First-principles data

With r2SCAN meta-GGA, we obtain for an O atom (bonded to 1 In, 1 Ga and 2 Zn; 3.03 Å from the defect) at an O vacancy (charge +2; the missing O was bonded to 1 In and 3 Zn; nearest metals Zn at 1.9 Å, Zn at 2.1 Å, In at 2.6 Å, Zn at 2.9 Å and Ga at 3.3 Å) in amorphous InGaZnO4 cooled from the melt at 270 K/ps (remark: not checked against measurements; a learned potential made the glass; includes a lasting rearrangement of the glass; without the cell's charged background, about 0.2 eV higher per unit of positive charge; with the core hole its sign may differ) an O 1s binding energy shift without final-state effects, relative to the O average in the defect-free film of 0.47 eV and an initial-state contribution to the O 1s binding energy shift, referenced to the same atom with no defect present of -0.38 eV.

Calculations on an O atom (bonded to 2 In and 2 Zn; 3.14 Å from the defect) at interstitial H (charge +1; as a hydroxyl; nearest metals In at 2.4 Å, In at 2.6 Å, In at 2.8 Å, In at 2.9 Å and In at 3.4 Å) in a-InGaZnO (In:Ga:Zn = 3:1:2) with r2SCAN meta-GGA (remark: not checked against measurements; a learned potential made the glass; without the cell's charged background, about 0.2 eV higher per unit of positive charge; with the core hole its sign may differ) yield an O 1s binding energy shift without final-state effects, relative to the O average in the defect-free film of -0.06 eV and an initial-state contribution to the O 1s binding energy shift, referenced to the same atom with no defect present of -0.25 eV.